Calculated properties

1. Σ51 (551)[1-10] symmetric tilt grain boundary in diamond-cubic C: r2SCAN (remark: from thin grains and few k-points, so it can be tenths of an eV off) position of the highest occupied level relative to the bulk valence band edge -0.03 eV, E_LUL − E_CBM,bulk -0.70 eV
2. (311) twin interface in beta-Ga2O3: PBEsol (remark: from thin grains and few k-points, so it can be tenths of an eV off; a lower structure may exist) position of the highest occupied level relative to the bulk valence band edge 0.08 eV, E_LUL − E_CBM,bulk -0.18 eV
3. Σ67 (337)[1-10] symmetric tilt grain boundary in diamond-cubic Si: r2SCAN (remark: from thin grains and few k-points, so it can be tenths of an eV off; a lower structure may exist; may depend on the cell's size) position of the highest occupied level relative to the bulk valence band edge -0.15 eV, E_LUL − E_CBM,bulk 0.02 eV
4. Σ27 (115)[1-10] symmetric tilt grain boundary in diamond-cubic Ge: r2SCAN (remark: from thin grains and few k-points, so it can be tenths of an eV off) position of the highest occupied level relative to the bulk valence band edge -0.37 eV, E_LUL − E_CBM,bulk 0.12 eV
5. SnO2 (rutile) (401)[010] STGB: PBEsol (remark: from thin grains and few k-points, so it can be tenths of an eV off; the two grains' band edges are offset, which narrows the gap; a lower structure may exist) position of the highest occupied level relative to the bulk valence band edge 0.36 eV, E_LUL − E_CBM,bulk 0.03 eV
6. Σ7 (111) twist grain boundary in rock-salt MgO: PBEsol (remark: from thin grains and few k-points, so it can be tenths of an eV off; the two grains' band edges are offset, which narrows the gap) position of the highest occupied level relative to the bulk valence band edge 0.03 eV, E_LUL − E_CBM,bulk -0.02 eV
7. the (011) twin boundary in monoclinic ZrO2: r2SCAN (remark: from thin grains and few k-points, so it can be tenths of an eV off; the two grains' band edges are offset, which narrows the gap; may depend on the cell's size) position of the highest occupied level relative to the bulk valence band edge 0.07 eV, E_LUL − E_CBM,bulk 0.18 eV
8. (-221) twin plane in monoclinic HfO2: PBEsol (remark: from thin grains and few k-points, so it can be tenths of an eV off; may depend on the cell's size) position of the highest occupied level relative to the bulk valence band edge -0.11 eV, E_LUL − E_CBM,bulk 0.18 eV
9. the Σ5 (210)[001] symmetric tilt grain boundary in rutile TiO2: r2SCAN (remark: from thin grains and few k-points, so it can be tenths of an eV off; may depend on the cell's size; a lower structure may exist) position of the highest occupied level relative to the bulk valence band edge -0.10 eV, E_LUL − E_CBM,bulk 0.00 eV
10. (02-21) twin boundary in corundum Al2O3: r2SCAN (remark: from thin grains and few k-points, so it can be tenths of an eV off) position of the highest occupied level relative to the bulk valence band edge 0.31 eV, E_LUL − E_CBM,bulk -1.04 eV